First-principles data

compound; theory; remark; result
gas-phase reaction [GaMe2(OAc)]2 → 2 GaMe2(OAc); a collision-limit estimate on PBE0-D3(BJ); not checked against measurements; "log₁₀ of the upper-bound high-pressure-limit rate coefficient in s⁻¹ at 200 °C 11.2; log₁₀ of the upper-bound high-pressure-limit rate coefficient in s⁻¹ at 300 °C 12.6"
the gas-phase reaction Mn(CO)5 → Mn(CO)4 + CO; a collision-limit estimate on ωB97M(2)//PBE0-D3(BJ); "not checked against measurements; far from the other functionals; a ground state's spin is unsure"; "log₁₀ of the upper-bound high-pressure-limit rate coefficient in s⁻¹ at 200 °C -7.7; log₁₀ of the upper-bound high-pressure-limit rate coefficient in s⁻¹ at 300 °C -3.2; log₁₀ of the upper-bound high-pressure-limit rate coefficient in s⁻¹ at 400 °C 0.0"
gas-phase reaction [AlMe2F]2 → 2 AlMe2F; a collision-limit estimate on r²SCAN-D4//PBE0-D3(BJ); not checked against measurements; "log₁₀ of the upper-bound high-pressure-limit rate coefficient in s⁻¹ at 200 °C -0.2; log₁₀ of the upper-bound high-pressure-limit rate coefficient in s⁻¹ at 300 °C 3.4; log₁₀ of the upper-bound high-pressure-limit rate coefficient in s⁻¹ at 400 °C 5.9"
gas-phase reaction Ge(NHMe)4 → Ge(NHMe)3 + NHMe; a collision-limit estimate on r²SCAN-D4//PBE0-D3(BJ); not checked against measurements; "log₁₀ of the upper-bound high-pressure-limit rate coefficient in s⁻¹ at 200 °C -12.7; log₁₀ of the upper-bound high-pressure-limit rate coefficient in s⁻¹ at 300 °C -7.0; log₁₀ of the upper-bound high-pressure-limit rate coefficient in s⁻¹ at 400 °C -3.0"